WSTe in R3m, free-standing 2D crystal, 1 layer by rVV10 => hole effective mass mh* harmonically averaged over directions 3.631 m_e
InTlNi6Y4Ge8 in I-42m by PET-OMat-S (machine-learned potential) => incompressibility 98 GPa
In2GaAlP4 in Pm, neutral P interstitial, 32-atom cell by r²SCAN => maximum host-atom displacement Δr_max 1.328 Å
Zn5HgMg2S8 in P3m1, neutral v_S defect (site 2 of 8), 64-atom cell, from the pure elements by mBEEF (remark: doubtful: it includes the strain energy of another functional's geometry) => defect formation enthalpy ΔHf 2.2 eV
Ga2RaSiSe6 in P1, neutral v_Ga defect (site 1 of 2), 30-atom cell by r²SCAN => theoretical largest eigenvalue gap in the neighborhood of the Fermi level 1.438 eV, theoretical gap between the highest occupied and lowest unoccupied levels 0.000 eV
NiIrY2 in Amm2, (0 1 0) slab, 3.9 Å film by HSE12s (remark: doubtful: it includes the strain energy of another functional's geometry) => surface energy per unit area 1.3 J/m^2
ε-iron monosilicide in P213, Ir_Si defect, 6.25% Ir by PBEsol => net spin magnetisation per cell 5.022 Bohr magnetons, maximum site-projected spin moment 0.587 Bohr magnetons
CdTlSbBr6 in P312, (11-20) slab, 7.1 Å film by r²SCAN => valence band maximum below the vacuum level 7.1 eV
NiTaTe2 in Pmna by SOGGA => mean density of states in a window of roughly ±0.4 eV centred on EF 0.478 states/eV per atom
AgF2H in R-3m by revTPSS => theoretical energy gap 1.6 eV
Cu2AgLiBa2As4 in P-4m2 by HSE06 => mean density of states in a window of roughly ±0.4 eV centred on EF 0.286 states/eV per atom, enthalpy of mixing ΔH_mix from the P4/nmm end members BaAgCuAs2 and BaLiCuAs2 -12.84 meV per atom
CdAg2GeS4 in Pmn21, Re_Ge defect, 1 in 4 by r²SCAN+rVV10 => theoretical largest eigenvalue gap in the neighborhood of the Fermi level 0.748 eV, theoretical gap between the highest occupied and lowest unoccupied levels 0.160 eV [experiment: undoped CdAg2GeS4 (orthorhombic, Pna2_1, Pna21): band gap = 2.32 eV]
Ag2GeSbS4 in Pmn21, Bi substituting for Sb, 1 in 4 by HSE06 => mean density of states in a window of roughly ±0.4 eV centred on EF 0.109 states/eV per atom
AuSbTe in C2/m by PBEsol => theoretical energy gap 0.0 eV
BaAs2P in C2/m by PBEsol => enthalpy of formation -0.7 eV/atom
Cu2C3S3 in P-1 by MS1 => mean density of states in a window of roughly ±0.4 eV centred on EF 0.183 states/eV per atom
TaMo2S6 in Cm, sheet, 1 layer by PBEsol => work function Φ 5.9 eV
Al5Co6Nb in Cmmm, neutral v_Co defect (next to 7 Al, 6 Co and 1 Nb), 36-atom cell by r²SCAN => mean density of states in a window of roughly ±0.4 eV centred on EF 0.404 states/eV per atom, spin polarization ratio near the Fermi energy 33.01 %, net spin magnetisation per cell 7 Bohr magnetons, maximum site-projected spin moment 0.790 Bohr magnetons
Pt3TeS5 in Cm by r²SCAN+D3(BJ) => average bond length from S to its 3 closest atoms 2.407 Å
calcium nitride hydride in R-3m, (11-20) slab, 10.6 Å film by r²SCAN => valence band maximum below the vacuum level 2.9 eV
AlPt2MgCa in I-4m2 by r²SCAN+D3(BJ) => mean density of states in a window of roughly ±0.2 eV centred on EF 0.386 states/eV per atom
AgCoZr4 in P4/mcc, (1 0 1) slab, 4.1 Å film by MACE-MPA-0 (machine-learned potential) => surface energy per unit area 1.5 J/m^2
Ti6O in Cmmm by WC (remark: doubtful: it includes the strain energy of another functional's geometry) => enthalpy of formation -0.9 eV/atom
GeSiO4 in Cmmm, (0 1 0) slab, 9.2 Å film by HSE06 => surface energy per unit area 1.2 J/m^2
Hf5GaSb3 in P63/mcm, Al substituting for Ga, 1 in 4 by r²SCAN => unit-cell parameter a 8.591 Å, lattice parameter c 5.759 Å, mean distance between the dopant and its 8 nearest neighbours 2.769 Å, relative change in volume per atom 0.145 %
CuHfSc in P4/nmm, (1 0 0) slab, 7.8 Å film by PBEsol => mean density of states in a window of roughly ±0.2 eV centred on EF 1.367 states/eV per atom
SnIn2CuAu2 in P-4m2, Pt_Cu defect, 1 in 4 by HSE06 => mean density of states in a window of roughly ±0.4 eV centred on EF 0.326 states/eV per atom
Si4CGe3 in C2 by HSE06 => theoretical largest eigenvalue gap in the neighborhood of the Fermi level 0.979 eV, theoretical gap between the highest occupied and lowest unoccupied levels 0.979 eV
vanadium dioxide in I4/m, (1 0 0) slab, 5.0 Å film by HSE06 => maximum site-projected spin moment 1.280 Bohr magnetons
Sn2Ti3N5 in C2/m by PET-OMat-S (machine-learned potential) => enthalpy of formation -0.7 eV/atom
Ti2CSb in R-3m, neutral v_Ti defect, 28-atom cell, from the pure elements by HSE06 (remark: doubtful: it includes the strain energy of another functional's geometry) => defect formation enthalpy ΔHf 2.9 eV
Ti6ZnTe2 in P-62m, neutral Zn-on-Ti antisite (11-fold site), 27-atom cell by TPSS => mean density of states in a window of roughly ±0.4 eV centred on EF 0.840 states/eV per atom